- TbNi₄Au (F-43m, cubic): GGA-PBEsol DOS near EF (about ±0.2 eV) 1.594 states/eV per atom, DOS spin polarization near EF -57.22 %, max. atomic spin moment ms 5.908 μ_B